DFT results

When cyclo[C(CH$_2$CH$_3$)CH$_2$CH$_2$CH$_2$CHCH]* → cyclo[C(CH$_2$CH$_3$)CH$_2$CH$_2$CHCHCH]* + H* on Ru(10-11) is calculated with rev-vdW-DF2 (remark: this method missed its lab check), the activation energy from the adsorbed reactant is 0.09 eV.
We ran RPBE//rev-vdW-DF2 on the decomposition of adsorbed MoO(HCl)(NH$_2$) to adsorbed MoO(NH$_2$) and HCl over the Mo/N-terminated (001) surface of β-Mo$_2$N (remark: only an estimate, as no saddle converged; the top lies below the separated reactants or products) and found that its activation energy from the adsorbed reactant is -0.03 eV.
When dissociation of adsorbed Si$_2$H$_6$ into 2 adsorbed SiH$_3$ on Ir(111) at a Si precoverage of 7.8 nm⁻² (supercell area of 1.03 nm²) is calculated with rev-vdW-DF2 (remark: this method missed its lab check on clean surfaces' barriers), the activation energy from the adsorbed reactant is 0.72 eV, the activation barrier for the back reaction starting from separately adsorbed products is 2.00 eV and the energy of the activated complex relative to the reactant in the gas phase is 0.37 eV.
When breakdown of CH$_3$C already adsorbed on molybdenum (321) into CH$_3$* and adsorbed C is calculated with r²SCAN+rVV10//rev-vdW-DF2 (remark: the same calculation in rev-vdW-DF2 missed its lab check), the activation energy from the adsorbed reactant is 1.18 eV.
When the reaction OH* → H* + O* on Si-terminated C49-TiSi2(021) (axes a < c < b) is calculated with r²SCAN+rVV10//rev-vdW-DF2 (remark: the same calculation in rev-vdW-DF2 missed its lab check), the activation energy from the adsorbed reactant is 1.02 eV.
We ran optB88-vdW//rev-vdW-DF2 on the reaction tmm* → CH2C(CH)CH2* + H* on Si-terminated tetragonal MoSi2(112) (tmm: trimethylenemethane) (remark: the same calculation in rev-vdW-DF2 missed its lab check) and found that its activation energy from the adsorbed reactant is 1.33 eV.
We ran optB88-vdW//rev-vdW-DF2 on the reaction Al(Me-amd)I2* → AlI2* + Me-amd* on Al-terminated θ-CuAl2(001) (Me-amd: N,N'-dimethylacetamidinate) (remark: the same calculation in rev-vdW-DF2 missed its lab check; only an estimate, as no saddle converged) and found that its activation energy from the adsorbed reactant is 0.31 eV and its energy of the activated complex relative to the reactant in the gas phase is -1.84 eV.
We ran r²SCAN+rVV10//rev-vdW-DF2 on scission of SiCH2CHCH2* into CH2CHCH2* and Si* on an Si-terminated NiSi2(111) surface (remark: the same calculation in rev-vdW-DF2 missed its lab check) and found that its activation energy from the adsorbed reactant is 0.94 eV.
We ran RPBE//rev-vdW-DF2 on SiH$_3$SiH* → SiH$_3$* + SiH* over the Si-terminated (011) facet of IrSi (b < a < c) and found that its activation energy from the adsorbed reactant is 0.59 eV.
When the reaction CCHCHCHCHC* → CCHCHCCHC* + H* on Rh(111) is calculated with r²SCAN+rVV10//rev-vdW-DF2 (remark: the same calculation in rev-vdW-DF2 missed its lab check; the slab's lower magnetic state isn't used), the activation energy from the adsorbed reactant is 0.96 eV.
When AlHBr* → AlH* + Br* on Al/Sc-terminated Al$_3$Sc(111) is calculated with optB88-vdW//rev-vdW-DF2 (remark: the same calculation in rev-vdW-DF2 missed its lab check), the activation energy from the adsorbed reactant is 0.21 eV.
We ran rev-vdW-DF2 on the elementary step W(CO)$_2$* + * → W(CO)* + CO* on W(110) (remark: this method missed its lab check) and found that its activation energy from the adsorbed reactant is 1.13 eV.
When the reaction ring-C6* → chain-C6* on Si-terminated MnP-type RhSi(011) (axes b < a < c) (chain-C6: a chain of bare carbon atoms, ring-C6: a ring of bare carbon atoms) is calculated with rev-vdW-DF2 (remark: this method missed its lab check), the activation energy from the adsorbed reactant is 0.67 eV.
When the reaction Ti(CH3)(Cp)* → Ti(CH3)* + (Cp)* on N/Ti-terminated TiN(100) is calculated with optB88-vdW//rev-vdW-DF2 (remark: the same calculation in rev-vdW-DF2 missed its lab check; only an estimate, as no saddle converged), the activation energy from the adsorbed reactant is 2.43 eV.
We ran RPBE//rev-vdW-DF2 on CH$_3$CH$_2$CH$_2$CH$_2$* → CH$_3$CH$_2$CH$_2$CH* + H* on Ni/Si-terminated NiSi(111) (remark: the barrier may be too low, as DFT didn't follow the whole path) and found that its activation energy from the adsorbed reactant is 1.40 eV.